1. SrNiSi in P4/nmm, -1% biaxial strain in the (001) plane: HSE06 density of states within about 0.2 eV of the Fermi energy 0.482 states/eV per atom, E_strain 1.144 meV atom⁻¹, average in-plane stress (tensile positive) -0.942 GPa
2. rutile vanadium dioxide, uniaxial strain ∥ [110]: -1%: HSE06 magnetic moment 0.33 Bohr magnetons per atom